{"formula": "rhombohedral BaNi6Ga12", "sg": "R-3m, #166", "xc": "DFT (r2SCAN)", "average interband contribution to Im(ε) in the 800–2500 nm range": 53}